Within PBE, the (001) surface of Ni3Sn4 (C2/m) (5.0 Å film) is found to have a work function of 4.13 eV.
Within PBEsol, rhombohedral AuAg (10-10) (R-3m, rhombohedral) (5.9 Å film) is found to have a work function of 4.71 eV.
Within r2SCAN, a (001)-oriented slab of chromium (about 10 Å thick) (remark: doubtful) is found to have a work function of 4.02 eV.
Within r2SCAN, a 2D slab of HfZrSeSTe2 is found to have a work function of 5.03 eV.
Within r²SCAN+D3(BJ), cubic AgSe (110) (F-43m, cubic) (10.5 Å film) is found to have a work function of 6.04 eV.
Within SCAN, the (001) surface of B33 ZrNi (Cmcm) (12.2 Å film) is found to have a work function of 3.96 eV.
Within PBEsol, PtCoO2 delafossite (11-20) (7.0 Å film) is found to have a work function of 4.61 eV.
Within r²SCAN+rVV10, orthorhombic NbWSi4 (010) (Cmmm, orthorhombic) (12.1 Å film) is found to have a work function of 4.42 eV.
Within PBEsol, a (0001) film of Ag2Cu (about 13 Å thick ({111} on the underlying cubic axes), with Cd for the outermost Ag) (remark: doubtful: the k-mesh, or the interpolation on it, may be too coarse) is found to have a work function of 4.28 eV.
γ′-trinickel aluminide (111) (Pm-3m, cubic) (8.1 Å film) was studied in PBEsol, where its work function equals 4.93 eV.
Within PBEsol, orthorhombic ordered W0.5Mo0.5 (010) (Imma, orthorhombic) (8.9 Å film) is found to have a work function of 4.78 eV.
Within PBEsol, the (11-20) surface of MnCoS2 (R-3m) (5.3 Å film) is found to have a work function of 4.27 eV.
Within PBEsol, a scandium substitutional on hafnium (ScHf) in a sheet of HfTaTe4 (16.7% Sc) is found to have a work function of 4.65 eV.
The (110) surface of LiAg2Cd (Fm-3m) (4.6 Å film) was studied in PBE, where its work function equals 3.75 eV.
Within PBE, a (111)-oriented slab of silver (about 9 Å thick) is found to have a work function of 4.54 eV.
alpha-tin (111) (11.3 Å film, hydrogen-capped) was studied in PW91, where its work function equals 4.61 eV.